1. Na<sub>2</sub>H<sub>4</sub>O<sub>2</sub>BrI (space group Pmm2): DFT-PBEsol formation enthalpy -1.27 eV/atom
2. Ga<sub>3</sub>PAs<sub>2</sub> (space group I-4m2): DFT-r2SCAN lowest ω<sub>opt</sub>(Γ) (< 0 if imaginary) 76.65 1/cm, κ<sub>l</sub>,avg (300 K) 36.35 W/(m K), lattice contribution to the thermal conductivity normal to the c axis at 300 K 39.47 W/(m K), orientation-averaged phonon thermal conductivity at 300 K for isotopically pure material 37.19 W/(m K)